PW6B95-D3(BJ)//ωB97X-D3(BJ) predicts that the initial complex of WCl5 with SiH(CH3)3 on the gas-phase ligand-exchange pathway to WHCl4 + SiCl(CH3)3 (multiplicity = 2) (remark: not checked against measurements; strong spin-orbit coupling is left out) has a H − H(separated reactants) at 298 K of -48.0 kJ mol⁻¹.
r2SCAN+rVV10 predicts that the reaction Hf(NMe2)4 → C8H23HfN4* + H* (by C-H scission; Hf(NMe2)4 = tetrakis(dimethylamido)hafnium) at a full inhibitor layer of trimethylamine (bound by NMe3 → C3H8N* + ½ H2; 3.4 per nm²) on pristine W(110) (simulation cell cross-section 1.48 nm²) (remark: an unconfirmed saddle; the inhibitors move aside, over an unknown barrier) has a Bader partial charge on the reacting C atom in the transition-state structure of 0.28 e and a Bader partial charge on the reacting H atom in the transition-state structure of -0.25 e.
ωB97M-V//ωB97X-D3(BJ) predicts that the gas-phase dissociation InF3(PMe3)⁻ → InF3⁻ + PMe3 (remark: not checked against measurements) has a D(0 K) of 0.19 eV.
HSE06 on r2SCAN geometries predicts that a Zn atom (bonded to 4 O at 1.90 to 2.00 Å) in amorphous In-Ga-Zn-O (In:Ga:Zn = 3:1:2) (quenched, defect-free, sample ID 1) (remark: such values missed their lab check; a learned potential made the glass) has a nuclear quadrupole coupling constant C_Q of ⁶⁷Zn of -21.2 MHz.
transition-state theory on r2SCAN+rVV10 (no better than guessing on published processes) gives the initial uptake of HfCl4 after the inhibitor diethyl disulfide (100 Pa; a full layer wherever it stays) on bare Ru(0001) versus amorphous HfO2 with 6.7 OH per nm² (precursor at 10 Pa) (remark: this method missed its lab check on sticking probabilities; first steps on ideal surfaces, not a film's selectivity; one patch of a glass that a learned potential made; the limits are for a further step that takes 1 s or no time; this approach missed its lab check on selectivity; uptake on HfO2 may be too high; uptake on Ru(0001) is rough) a minimum log10 ratio of the uptake rate on Ru(0001) to that on HfO2 at 250 °C of -7.8, a minimum log10 ratio of the uptake rate on Ru(0001) to that on HfO2 at 350 °C of -9.2, an upper bound of log_10(r_Ru(0001)/r_HfO2), r = uptake rate, at 250 °C of -6.7 and an upper bound of log_10(r_Ru(0001)/r_HfO2), r = uptake rate, at 350 °C of -6.3.
r2SCAN+SOC gives ScSn2 (space group I41/amd) (r2SCAN structure) an average Fermi velocity of 6.12 ×10⁵ m/s.
transition-state theory on optB88-vdW//r2SCAN+rVV10 predicts that the reaction [C5H14NSi]* + HfCl4 → Cl* + [C5H14NSi]HfCl3* at a full inhibitor layer of (dimethylamino)trimethylsilane (bound by SiMe3(NMe2) → SiC5H14N* + ½ H2; 1.9 per nm²) on pristine Ru(0001) (1.57 nm² surface unit cell, gas-phase pressure of 10 Pa) (remark: not checked against measurements; the product can fall back, so it assumes a further step that takes 1 s; with estimated vibrations) has a log₁₀ of the net reaction rate per surface site (s⁻¹) at 150 °C, side reactions ignored of -14.6, a log₁₀ of the net reaction rate per surface site (s⁻¹) at 250 °C, side reactions ignored of -14.3 and a log₁₀ of the net reaction rate per surface site (s⁻¹) at 350 °C, side reactions ignored of -14.1.
r2SCAN on r2SCAN+rVV10 geometries gives intact adsorbed (3-aminopropyl)triethoxysilane on amorphous SiO2 with 4.1 OH per nm² (coverage 0.69 per nm²) (remark: one small patch, and a learned potential made the glass; the surface is metastable, as it has a lower form) a vacuum-level shift upon adsorption (vs. the adsorbate-free surface) of -0.92 eV.
non-spin-polarized r2SCAN+rVV10//rev-vdW-DF2 in VASP gives the reaction NH2NH* → NH2* + NH* on β-Mo2N(001) (remark: the same calculation in rev-vdW-DF2 missed its lab check; these minima needn't be the lowest) a ΔE‡_fwd relative to the local minimum adjoining the TS on the reactant side of 0.664 eV and a reverse reaction barrier, Eb,rev, from the minimum reached by downhill relaxation from the TS to the product side of 1.848 eV.
r2SCAN-D4//ωB97X-D3(BJ) predicts that the gas-phase ion-pair dissociation e⁻ + WH2Cl4 → WHCl4⁺ + H⁻ + e⁻ (remark: not checked against measurements) has a thermochemical reaction threshold ΔE(0 K) of 9.31 eV.
ωB97M-V//ωB97X-D3(BJ) gives gaseous SiF(NH2) (name: amidofluorosilicon) a multiplicity of the most stable spin state of 1.
LAK on r2SCAN geometries gives an O atom (of a hydroxyl; neighbours Ga at 1.87 Å (which has 4 O), In at 2.22 Å (6 O); H at 0.980 Å; 0.98 Å from the defect) at interstitial H (charge +1; as a hydroxyl; nearest metals Ga at 2.4 Å, In at 2.7 Å, Ga at 2.8 Å, Zn at 2.9 Å and Ga at 2.9 Å) in amorphous InGaZnO4 of low density (5.53 g/cm³) (remark: such values missed their lab check; a learned potential made the glass) a C_Q(¹⁷O) of -6.00 MHz and a quadrupole asymmetry parameter η of 0.56.
CCSD(T)//ωB97X-D3(BJ) gives the reaction W(NH2)3(g) + e⁻ → W(NH2)2⁺(g) + NH2⁻(g) + e⁻ (remark: not checked against measurements) a thermochemical reaction threshold ΔE(0 K) of 9.90 eV.
r2SCAN ΔSCF on HSE06 geometries predicts that a Si atom (bonded to 2 Si at 2.35 Å and 2 Ge at 2.38 Å; 9.1 Å into the Si0.5Ge0.5 from the interface) in a stack of SiO2/Si0.5Ge0.5(001) strained to Si (remark: atoms' shifts narrowly missed their lab check; one small model of the interface; the alloy is an ordered stand-in; the frozen core made Si's shifts 12% too large in test molecules) has a Si 2p core-level shift with respect to the mean binding energy in the Si0.5Ge0.5 interior of 0.00 eV.
r2SCAN-D4//PBE0-D3(BJ) gives the gas-phase reaction Co(Me-amd)2 + H2O → Co(OH)(Me-amd) + HMe-amd (Me-amd: N,N'-dimethylacetamidinato) (remark: not checked against measurements; a ground state's spin is unsure) a heat of reaction at 298 K (ΔH, negative if exothermic) of 52.1 kJ mol⁻¹.
rev-vdW-DF2 gives CH3N(C)CH3(a) → CH3N(C)CH2(a) + H(a) on CoAl(110)-Al/Co a transition-state C–H bond length for the bond being broken of 1.44 Å, an imaginary frequency of the transition state (magnitude, rigid slab) of 963 cm^-1, a Q_ads^TS (Bader, net) of -0.70 e and a ZPE correction to the forward barrier of -0.18 eV.
r²SCAN gives a free-standing 0.74 nm thick (10-10) film of VSi2 (space group P6222) (11 atomic layers, both faces Si-terminated and cut 0.64 Å above the next Si layer, 300 K, current along [1-210], by projection on atomic spheres) a G_layer/G_total (ballistic, layer 1 from the top, Si) of 7.0 %, a G_layer/G_total (ballistic, layer 2 from the top, Si) of 1.6 %, a G_layer/G_total (ballistic, layer 3 from the top, V) of 25.5 %, a G_layer/G_total (ballistic, layer 4 from the top, Si) of 1.4 %, a G_layer/G_total (ballistic, layer 5 from the top, Si) of 1.2 % and a G_layer/G_total (ballistic, layer 6 from the top, V) of 18.1 %.
r2SCAN with semicore states gives a Ga atom (bonded to 4 O at 1.81 to 1.89 Å) (the higher in coupling of 2 such) in amorphous In-Ga-Zn oxide (In:Ga:Zn = 1:1:2) (defect-free, quenched sample 1) (remark: such values missed their lab check; a learned potential made the glass) a ⁷¹Ga quadrupole coupling C_Q (eQV_zz/h) of 23.7 MHz.
PBEsol predicts that the band of the torsion of OH bonded to Hf (one mode per cell) at the reacting site before the step O-H* + ZnEt2 → O-ZnEt* + C2H6 on hydroxylated monoclinic HfO2(-111) with terminal and bridging OH densities of 2.3 and 2.3 nm⁻² respectively (supercell cross-section 1.3 nm²) (remark: not checked against measurements) has an IR band intensity per simulation cell (electric field along the surface normal) of 38 km/mol.
r2SCAN+rVV10 on rescaled rev-vdW-DF2 geometries gives substitutional Ta at the Mo site 1.1 Å below the Si-terminated (112) surface of tetragonal MoSi2 (remark: the same calculation in rev-vdW-DF2 missed its lab check on pure metals) a substitution energy E_sub (Ta on the Mo site, elemental solid reference states) of 0.30 eV and a ΔE_seg (this site minus the equivalent site at 5.0 Å depth) of -0.27 eV.
r²SCAN predicts that interstitial B segregated to the Al3Sc(111)/WC-structured TaN(0001) interface with N termination of the TaN (site of lowest segregation energy, one solute atom per 0.87 nm², near-coincidence match of 1:4 surface cells, in-plane rotation 0°, misfit accommodated by straining TaN -1.6% and -1.6%) (remark: an idealized interface, with no sites tried inside the TaN) has a smallest B-Al spacing around the B solute of 2.04 Å, a smallest B-Sc spacing around the B solute of 2.63 Å and a site volume of the B solute from Voronoi tessellation of 11.7 Å3.
DD-PBE0 on HSE06 geometries predicts that Y_Si in β-silicon nitride (net charge +1, S = 1 spin state, roughly Cs-symmetric) (remark: such values missed their lab check; not corrected for spin contamination) has a DSS of 37783 MHz and an absolute value of the rhombic ZFS parameter E (spin-spin part) of 256 MHz.
PBEsol predicts that polar orthorhombic (Pca21) ZrO2 (film orientation (101), biaxial strain ε = +1%) (remark: not checked against measurements) has an a of 5.259 Å, a lattice constant b of 5.101 Å and a lattice parameter c of 5.074 Å.
DD-PBE0 on HSE06 geometries predicts that Al_Ti in anatase titanium dioxide (charge +1, spin 1, about Cs symmetry, nucleus: O with 3 Ti at 1.91 to 2.00 Å, 2.73 Å from the atom with the most spin, mean of 2 alike) (remark: a lower, rearranged state exists) has a ¹⁷O hyperfine coupling (Axx + Ayy + Azz)/3 of -3.80 MHz, an electron–nuclear dipolar coupling constant T for ¹⁷O (A∥ = A_iso + 2T) of -3.37 MHz and a ∫(ρ↑ − ρ↓) dV over the atom's Voronoi cell of 0.038 electrons.